{"compound": "Au2BiS3", "space_group": "P21/c, no. 14", "system": "at the lattice parameters of Cu2BiS3", "method": "PBEsol", "mean nearest-neighbour distance [Å]": 2.352, "mean distance between the Au site and its first-shell neighbors [Å]": 2.380}
{"compound": "YLuSi2O7", "space_group": "C2", "system": "on the lattice of LuInSi2O7", "method": "PBE", "mean nearest-neighbour distance [Å]": 1.743, "mean distance between the yttrium site and the 6 closest atoms [Å]": 2.252}
{"compound": "chalcopyrite copper gallium diselenide", "system": "+1.6% equibiaxial strain in (001), other strain components zero", "method": "PBEsol", "mean nearest-neighbour distance [Å]": 2.424, "shortest center-to-vertex distance in the Ga coordination polyhedron [Å]": 2.458, "longest Ga–X distance (X = first-shell neighbor) [Å]": 2.458}
{"compound": "Pb2SSe", "space_group": "Pmn21, no. 31", "system": "at the lattice parameters of Sn2SSe", "method": "rev-vdW-DF2", "mean nearest-neighbour distance [Å]": 2.847, "mean distance between the lead site and the 3 closest atoms [Å]": 2.923}
{"compound": "InGaAs2", "space_group": "P3m1", "system": "+1.6% biaxial strain in the (0001) plane, other dimensions held", "method": "r2SCAN", "mean nearest-neighbour distance [Å]": 2.540, "shortest center-to-vertex distance in the In coordination polyhedron [Å]": 2.616, "longest In–X distance (X = first-shell neighbor) [Å]": 2.664}
{"compound": "Bi2OTe2", "space_group": "P4/nmm", "system": "on the lattice of Bi2OSe2", "method": "r2SCAN+D3(BJ)", "mean nearest-neighbour distance [Å]": 2.618, "mean distance between the Te site and its first-shell neighbors [Å]": 2.878}
{"compound": "PtS2 (platinum disulfide)", "system": "2D form", "method": "PBEsol", "mean nearest-neighbour distance [Å]": 2.378, "thickness t measured between outermost atomic centres [Å]": 2.442, "unit-cell edge length a [Å]": 3.534, "mean distance between the sulfur site and the 3 closest atoms [Å]": 2.378}
{"compound": "KLaO6Sn2", "space_group": "P4/mmm, no. 123", "system": "+3% strain along [001], no Poisson relaxation", "method": "PBEsol", "mean nearest-neighbour distance [Å]": 2.209, "shortest center-to-vertex distance in the La coordination polyhedron [Å]": 2.711, "longest La–X distance (X = first-shell neighbor) [Å]": 2.862}